{"compound": "hexagonal InLaO3 (10-10)", "space_group": "P6_3/mmc", "system": "slab thickness = 13.2 Å", "method": "r2SCAN", "calculated smallest direct gap [eV]": 2.574}
{"compound": "monoclinic HfLa2CaO6", "space_group": "P2_1/c", "method": "HSE06", "calculated smallest direct gap [eV]": 6.453}